CuBe [Pm-3m, cubic], [001](100) slip by PBEsol on r2SCAN geometries (remark: not checked against measurements) => unstable stacking energy, atoms relaxed only perpendicular to the fault plane 1746 mJ/m²
C [Fd-3m, cubic], slip by 1/2[1-10] on the (111) plane, in the shuffle set, with 10×10²⁰ free holes per cm³ by LDA on r2SCAN geometries (remark: not checked against measurements) => unstable stacking-fault energy, also relaxed sideways 9012 mJ/m²
AlAs [F-43m, cubic], slip by 1/2[1-10] on the (110) plane by r2SCAN (remark: not checked against measurements) => unstable stacking-fault energy, also relaxed sideways 1562 mJ/m², fractional slip displacement at the energy maximum, with lateral as well as normal relaxation 0.5
Ir [Fm-3m, cubic], slip by 1/2[1-10] on the (111) plane by r2SCAN (remark: not checked against measurements) => unstable stacking-fault energy, also relaxed sideways 724 mJ/m², fractional slip displacement at the energy maximum, with lateral as well as normal relaxation 0.3
SiC [P6_3mc, hexagonal], slip by 1/3[-1100] on the (0001) plane, 4H polytype, in the glide set, under 2% tensile biaxial strain in the plane by HSE06 on r2SCAN geometries (remark: not checked against measurements) => unstable stacking energy, atoms relaxed only perpendicular to the fault plane 2849 mJ/m², generalised stacking fault energy at complete slip, with relaxation restricted to the normal direction 15.9 mJ/m²
Pb [Fm-3m, cubic], slip by 1/2[1-10] on the (111) plane by PBEsol on r2SCAN geometries (remark: not checked against measurements) => unstable stacking-fault energy, also relaxed sideways 52.3 mJ/m²
V2AlC [P63/mmc], slip by 1/3[11-20] on (0001), between atomic planes 2.16 Å apart by RPBE on r2SCAN geometries (remark: not checked against measurements) => unstable stacking energy, atoms relaxed only perpendicular to the fault plane 1567 mJ/m²
IrSi [Pnma], slip by [100] on (010), between atomic planes 1.63 Å apart, axes b < a < c by RPBE on r2SCAN geometries (remark: not checked against measurements) => unstable stacking energy, atoms relaxed only perpendicular to the fault plane 1504 mJ/m²
HfSi2 [Cmcm, orthorhombic], [100](001) slip, between atomic planes 1.82 Å apart, axes c < a < b by LDA on r2SCAN geometries (remark: not checked against measurements) => unstable stacking energy, atoms relaxed only perpendicular to the fault plane 2017 mJ/m²
MoP [P-6m2, hexagonal], slip by 1/3[2-1-10] on the (01-11) plane by PBEsol on r2SCAN geometries (remark: not checked against measurements) => unstable stacking-fault energy, also relaxed sideways 2031 mJ/m²
W [Im-3m, cubic], slip by 1/2[1-11] on the (110) plane, under 2% tensile biaxial strain in the plane by r2SCAN (remark: not checked against measurements) => unstable stacking energy, atoms relaxed only perpendicular to the fault plane 1957 mJ/m², fractional slip displacement at the energy maximum, relaxed only along the plane normal 0.5, τ_max (relaxed only along the normal) 23.39 GPa
GaSb [F-43m, cubic], slip by 1/6[11-2] on the (111) plane, in the glide set, under 2% tensile biaxial strain in the plane by LDA on r2SCAN geometries (remark: not checked against measurements) => unstable stacking energy, atoms relaxed only perpendicular to the fault plane 1029 mJ/m², generalised stacking fault energy at complete slip, with relaxation restricted to the normal direction 60.6 mJ/m²
TiAl3 [I4/mmm, tetragonal], [1-10](112) slip, between atomic planes 2.29 Å apart by RPBE on r2SCAN geometries (remark: not checked against measurements) => unstable stacking energy, atoms relaxed only perpendicular to the fault plane 827 mJ/m²
BN [F-43m, cubic], slip by 1/6[11-2] on the (111) plane, in the glide set by PBEsol on r2SCAN geometries (remark: not checked against measurements) => unstable stacking energy, atoms relaxed only perpendicular to the fault plane 3597 mJ/m², generalised stacking fault energy at complete slip, with relaxation restricted to the normal direction 178 mJ/m²
NiSi2 [Fm-3m, cubic], slip by 1/2[110] on the (001) plane, between atomic planes 1.35 Å apart by PBEsol on r2SCAN geometries (remark: not checked against measurements) => unstable stacking energy, atoms relaxed only perpendicular to the fault plane 1925 mJ/m²
ZnSe [F-43m], slip by 1/6[11-2] on (111), in the glide set, beside an intrinsic fault, as in twinning by HSE06 on r2SCAN geometries (remark: not checked against measurements) => unstable stacking fault energy γ_usf relative to the perfect crystal, relaxed only along the fault normal 715 mJ/m², generalized stacking fault energy (GSFE) at the end of the slip path, referenced to the perfect crystal, relaxed only normal to the fault plane 11.5 mJ/m²